Calculated properties

Compound; Symmetry; System; Theory; Result
TiAu₂; I4/mmm, No. 139; -; WC; "average DOS within approximately ±0.4 eV of the Fermi level 0.693 states/eV per atom; spin polarization near E_F 24.52 %; max. atomic spin moment m_s 0.280 Bohr magnetons"
TiCo₂Al₅; I4/mmm, No. 139; -; hybrid DFT (HSE06); average DOS within approximately ±0.4 eV of the Fermi level 0.260 states/eV per atom
Sc4IrPt2Zn; R-3m; neutral Sc-on-Pt antisite, 32-atom cell; hybrid DFT (HSE06); average DOS within approximately ±0.4 eV of the Fermi level 0.422 states/eV per atom
ScRhSi₃; Cmmm, No. 65; Pt_Rh center, Pt doping level: 25%; hybrid DFT (HSE06); average DOS within approximately ±0.4 eV of the Fermi level 0.278 states/eV per atom
Zr₆NbC₇; R3̄m, No. 166; -; rev-vdW-DF2; average DOS within approximately ±0.4 eV of the Fermi level 0.217 states/eV per atom
Ti₄NbMo₃C₄; R3m, No. 160; Ti_Mo (q = 0) center, calculated in a cell of 24 atoms; hybrid DFT (HSE06); average DOS within approximately ±0.4 eV of the Fermi level 0.562 states/eV per atom
Y₂Cd₂AlGa; Amm2, No. 38; -; DFT-PBEsol; "average DOS within approximately ±0.4 eV of the Fermi level 0.592 states/eV per atom; mixing enthalpy with respect to P63/mmc YCdAl and P63/mmc YCdGa 1.947 meV atom⁻¹"
Ti₄AgAl₅; P4/mmm, No. 123; -; DFT (r2SCAN); average DOS within approximately ±0.4 eV of the Fermi level 0.660 states/eV per atom